Calculated properties

Formula  Space group  Method  Result
orthorhombic BaLaBiBeS₅  P2₁2₁2₁  r2SCAN+rVV10  energy relative to the most stable decomposition products 23 meV per atom
tetragonal ordered Sn₀.₂₅Ge₀.₂₅Si₀.₅  I4̄2d  r2SCAN meta-GGA  G-modulus 51 GPa; E-modulus 125 GPa